Crystal; Method; Cd-I distance to the leaving ligand in the reactant [Å]; Total Wiberg-Mayer bond order to the leaving ligand; Relaxed force constant of the bond that breaks [N/m]; Bader charge on the leaving ligand in the reactant [e]; Electronic dissociation energy to unrelaxed fragments [kJ/mol]
gas-phase reaction CdI → Cd + I; PBE0-D3(BJ); 2.688; 0.59; 104; -0.43; 137